InGaZnO<sub>4</sub> (amorphous, quench rate = 3 K/ps), O atom (bonded to 1 In, 2 Ga and 1 Zn; to 1 In and 2 Ga without the defect; 4.00 Å from the defect) at an O vacancy holding two H (charge 0; as two H on metals; the missing O was bonded to 3 Ga; nearest metals Ga at 1.6 Å, Ga at 2.1 Å, Ga at 2.8 Å, Ga at 2.9 Å and Zn at 3.3 Å) / r²SCAN (remark: not checked against measurements; a learned potential made the glass; includes a lasting rearrangement of the glass; with the core hole its sign may differ) / initial-state oxygen 1s core-electron binding energy minus its mean value in the film without defects: 0.15 eV / initial-state oxygen 1s core-electron binding energy minus that of the same atom without the defect: 0.16 eV
dried amorphous SiO2, with strained, exposed Si and 1.4 free OH per nm², N atom (bonded to 2 C and Si, and to Si of the surface) of intact adsorbed SiMe3(NMe2), coverage 0.69 per nm² / r2SCAN on r2SCAN+rVV10 geometries (remark: one small patch, and a learned potential made the glass; the surface is metastable, as it has a lower form) / ground-state Bader charge of N: -1.58 e / QTAIM charge of N in the presence of the core hole, including the hole's charge: -1.36 e / Bader electrons gained by the adsorbate upon core-hole creation (overestimates the charge transfer): 0.14
Si, point defect Tc<sub>i</sub>, net spin moment: 1 μB for charge 0, 2 μB for charge -1 / r²SCAN (remark: this method missed its lab check) / acceptor level (0/1-) above E<sub>v</sub>: 0.65 eV / acceptor level (0/1-) below E<sub>c</sub>: 0.12 eV
the reaction Mo(NH)Cl4* → MoCl4* + NH* on Mo/N-terminated β-Mo2N(001) / harmonic transition-state theory on r2SCAN+rVV10//rev-vdW-DF2 (remark: the same calculation in rev-vdW-DF2 missed its lab check on barriers; may include the slab's own magnetism) / log10 of the reverse rate coefficient in s⁻¹ per surface site at 300 °C, for unit coverages of the reacting species: -3.5
a-HfO<sub>2</sub> (6.7 OH/nm²), C atom (bonded to H, N and 2 C; one of 2 alike) of intact adsorbed SiH3(NiPr2), areal coverage of 0.84 per square nanometer / HSE06 ΔSCF on r2SCAN+rVV10 geometries (remark: not checked against measurements; one small patch, and a learned potential made the glass) / core-level C 1s binding-energy shift (relative to C bonded to H, N and 2 C in gaseous SiH3(NiPr2)): -0.83 eV
the reaction Ru(dmpd)* + H* → Ru* + Hdmpd* on Ru(10-11), Hdmpd: 2,4-dimethyl-1,3-pentadiene, dmpd: 2,4-dimethylpentadienyl / RPBE//rev-vdW-DF2 (remark: this method puts whole depositions too far uphill) / ΔE of reaction with adsorbates at infinite separation: 0.36 eV
aqueous scission of the silicon–oxygen bond in Si(OSiH<sub>3</sub>)(OH)F-OSiH<sub>3</sub> (a molecular model for SiO<sub>2</sub>) by HF in the presence of H<sub>3</sub>O⁺, 3 extra explicit H2O, [preassociated etchant] = 1 M, associative mechanism / PBE0-D3(BJ)/SMD//B3LYP-D4 (remark: this method missed its lab check) / Gibbs free energy of the product complex relative to the separated reactants at 25 °C: 24.6 kJ/mol